HSE06 run on Rb2K3NpO6 (space group C2/m, monoclinic) finished: calculated energy band gap = 3.33 eV
HSE06 run on Tl2MoBr6 (space group I4/m, tetragonal) finished: calculated Eg^dir = 1.32 eV
r²SCAN run on CuTiO3 (space group P-1) finished: bulk modulus B0 = 129 GPa
r²SCAN run on La8Sc2In (space group C2/m) finished: elastic tensor component C11 = 56.5 GPa, elastic tensor component C12 = 21.9 GPa, elastic tensor component C13 = 11.6 GPa, elastic tensor component C22 = 47.1 GPa, elastic tensor component C23 = 20.2 GPa, elastic tensor component C33 = 58.2 GPa
r²SCAN+rVV10 run on AgCN (space group R3m) (remark: elastically unstable) finished: elastic tensor component C11 = 22.4 GPa, elastic tensor component C12 = 9.8 GPa, elastic tensor component C13 = 20.2 GPa, elastic tensor component C33 = 423 GPa, elastic tensor component C44 = -0.8 GPa, elastic tensor component C14 = -1.1 GPa
r²SCAN run on Ta6Nb5 (space group C2/m) finished: elastic shear modulus = 50.3 GPa, Young modulus = 139 GPa, Poisson's ratio ν = 0.38, D_calc = 13 g/cm³, modulus of hydrostatic compression = 190 GPa, AU = 0.14
r²SCAN run on MgFe2SnO6 (space group R3, rhombohedral) finished: Curie point = 575 K, mean-field critical temperature = 789 K, paramagnetic Curie–Weiss temperature = -758 K, magnon bandwidth = 90 meV
r²SCAN run on ScZr2Ir4Zn (space group R-3m, rhombohedral) finished: V/N = 16.5 Å³ per atom
r²SCAN+rVV10 run on Fr4CrPo4 (space group I-42m) finished: distance between the nearest chromium and polonium atoms = 2.66 angstrom, distance between the nearest francium and polonium atoms = 3.98 angstrom
r²SCAN run on HfTiGe4 (space group Amm2) finished: N(EF) = 0.27 per eV per atom
r²SCAN run on Mg5InSn6 (space group Immm, orthorhombic) finished: real dielectric function ε1(633 nm) = -25, Im(ε) at 633 nm = 20
r²SCAN run on chalcopyrite Ga2AsP (space group I-42d, tetragonal) finished: VB1–VB2 splitting = 0.00 eV
r²SCAN+rVV10 shifted to the HSE06 gap run on Fr2HoAgBr6 (space group Fm-3m) (remark: 4f levels left out) finished: n(0) = 1.88, high-frequency dielectric constant = 3.52, n at 589 nm = 1.92, constringence = 29, threshold energy for direct absorption of 1 per micrometer = 4.97 eV, calculated absorption threshold measured from the band-gap energy = 0.49 eV
HSE06 run on Na2LiInP2 (space group Ibam, orthorhombic) finished: calculated Eg^dir = 1.81 eV, calculated Eg (with SOC) = 1.79 eV
r²SCAN run on RhIr5B4 (space group C2/m, monoclinic) finished: ΔHf = -0.26 eV per atom
r²SCAN run on PdV4Se8 (space group F-43m, cubic) finished: Bader volume averaged over Pd sites = 21.1 Å3, Bader volume averaged over V sites = 10.2 Å3, Bader volume averaged over Se sites = 26.1 Å3
r²SCAN run on NbVCP (space group P-6m2) finished: distance between the nearest vanadium and carbon atoms = 2.10 angstrom, distance between the nearest niobium and carbon atoms = 2.21 angstrom, distance between the nearest vanadium and phosphorus atoms = 2.45 angstrom, distance between the nearest niobium and phosphorus atoms = 2.55 angstrom
r²SCAN run on RhZn2 (space group I4_1/amd, tetragonal) finished: maximum ρλ over the transport axes = 29.1 ×10⁻¹⁶ Ω m²
r²SCAN run on LaTaN2 (space group Pnma, orthorhombic) finished: CIELAB lightness L* = 70, colour parameter a* = 0.00, CIELAB b* (+ yellow, − blue) = 7, C*ab = 7
r²SCAN run on Mg8Pd2Cu (space group C2/m, monoclinic) finished: V/N = 18.6 Å³ per atom
r²SCAN run on V5WRu4 (space group P4/mmm, tetragonal) finished: σ_abs/V for a small spherical nanoparticle in water at λ = 400–700 nm = 7.6 μm²/μm³, σ_abs/V for a small spherical nanoparticle in water at λ = 700–1350 nm = 3.6 μm²/μm³
r²SCAN+rVV10 run on Na3LaY2Te6 (space group C2/m, monoclinic) finished: ΔHf = -1.60 eV per atom
r²SCAN+rVV10 shifted to the HSE06 gap run on BaHTe (space group R3m, rhombohedral) finished: threshold energy for direct absorption of 1 per micrometer = 3.13 eV, calculated absorption threshold measured from the band-gap energy = 0.33 eV, threshold energy for direct absorption of 10 per micrometer = 3.26 eV, linear absorption coefficient (direct transitions, 589 nm) = 0.00 per μm, ideal PCE at 0.5 μm absorber thickness (direct transitions only) = 3.0 %
HSE06 run on (C6H18N2)Cl2 (space group P-1, triclinic) finished: calculated Eg^dir = 7.06 eV, calculated Eg (with SOC) = 6.96 eV